Computed values

formula; symmetry; theory; interlayer sliding barrier [meV/Å²]; interlayer slip barrier (harder-to-shear interface if there are two) [meV/Å²]
Ta₃MoS₈; Ama2; r2SCAN+rVV10; 0.13; 0.13